{"compound": "gas-phase reaction Zn(C2H5)2 → Zn(CH3CH) + C2H6", "method": "PBE0-D3(BJ)", "remark": "not checked against measurements", "reaction enthalpy ΔrH at T = 298 K [kJ/mol]": 241.1, "reaction entropy ΔS at T = 298 K and p = 1 bar [J/(mol K)]": 155}
{"compound": "the gas-phase silylation Ti(CH3)2Cp2 + SiH4 → Ti(SiH3)(CH3)2Cp + CpH", "method": "PW6B95-D3(BJ)//ωB97X-D3(BJ)", "remark": "not checked against measurements", "enthalpy change of the reaction at 298 K [kJ/mol]": 178.2}
{"compound": "homogeneous gas reaction in which Ga(C2H5)F2 and Zn(C2H5)2 swap ligands to yield Ga(C2H5)2F and Zn(C2H5)F", "method": "r2SCAN-D4//ωB97X-D3(BJ)", "remark": "not checked against measurements", "enthalpy change of the reaction at 298 K [kJ/mol]": -12.8}
{"compound": "gas-phase reaction SiH2ClOCH3 + CH3OH → SiH2(OCH3)2 + HCl", "method": "PBE0-D3(BJ)//ωB97X-D3(BJ)", "enthalpy change of the reaction at 298 K [kJ/mol]": -2.2}
{"compound": "the gas-phase oxygen transfer RhH(CO)3 + N2O → RhH(O)(CO)3 + N2", "method": "r2SCAN-D4//ωB97X-D3(BJ)", "remark": "the same calculation in ωB97M-V missed its lab check on transition metals' reaction enthalpies; a species has a lower, rearranged form", "enthalpy change of the reaction at 298 K [kJ/mol]": 10.7}
{"compound": "gas-phase protolysis Pt(MeCp)(CH3)I2 + HI → Pt(MeCp)I3 + CH4", "method": "PBE0-D3(BJ)//ωB97X-D3(BJ)", "remark": "the same calculation in ωB97M-V missed its lab check on transition metals' reaction enthalpies", "enthalpy change of the reaction at 298 K [kJ/mol]": -86.4}
{"compound": "homogeneous gas reaction in which Ti(CH3)I3 and Al(CH3)3 swap ligands to yield Ti(CH3)2I2 and Al(CH3)2I", "method": "ωB97M-V//ωB97X-D3(BJ)", "remark": "not checked against measurements", "enthalpy change of the reaction at 298 K [kJ/mol]": -2.4, "ΔG_rxn (100 °C, 1 bar) [kJ/mol]": -10.5, "ΔG_rxn (200 °C, 1 bar) [kJ/mol]": -13.3, "ΔG_rxn (300 °C, 1 bar) [kJ/mol]": -16.3, "ΔG_rxn (400 °C, 1 bar) [kJ/mol]": -19.4}
{"compound": "gas-phase reaction RuH3F2 + H2 → RuH4F + HF", "method": "ωB97M-V//ωB97X-D3(BJ)", "remark": "this method missed its lab check on transition metals' reaction enthalpies", "enthalpy change of the reaction at 298 K [kJ/mol]": -13.3, "ΔG_rxn (100 °C, 1 bar) [kJ/mol]": -21.8, "ΔG_rxn (200 °C, 1 bar) [kJ/mol]": -23.8, "ΔG_rxn (300 °C, 1 bar) [kJ/mol]": -25.8, "ΔG_rxn (400 °C, 1 bar) [kJ/mol]": -27.7}
{"compound": "gas-phase reaction RhCl3 + PH3 → Rh(PH2)Cl2 + HCl", "method": "PW6B95-D3(BJ)//ωB97X-D3(BJ)", "remark": "the same calculation in ωB97M-V missed its lab check on transition metals' reaction enthalpies; a ground state's spin is unsure", "enthalpy change of the reaction at 298 K [kJ/mol]": -73.2}
{"compound": "V(N(CH3)2)4 + SiH4 → V(N(CH3)2)3(SiH3) + HN(CH3)2 (silylation, gas phase)", "method": "PW6B95-D3(BJ)//ωB97X-D3(BJ)", "remark": "not checked against measurements", "enthalpy change of the reaction at 298 K [kJ/mol]": 77.0}
{"compound": "formation of ZrF3 and SiCl3F from ZrF4 and SiCl3 via gas-phase abstraction", "method": "ωB97M-V//ωB97X-D3(BJ)", "remark": "this method missed its lab check on transition metals' reaction enthalpies", "enthalpy change of the reaction at 298 K [kJ/mol]": 0.2, "ΔG_rxn (100 °C, 1 bar) [kJ/mol]": -0.5, "ΔG_rxn (200 °C, 1 bar) [kJ/mol]": -0.3, "ΔG_rxn (300 °C, 1 bar) [kJ/mol]": 0.0, "ΔG_rxn (400 °C, 1 bar) [kJ/mol]": 0.5}
{"compound": "the gas-phase ligand exchange MoBr4 + AlI3 → MoBr3I + AlBrI2", "method": "PW6B95-D3(BJ)//ωB97X-D3(BJ)", "remark": "not checked against measurements", "enthalpy change of the reaction at 298 K [kJ/mol]": -10.6}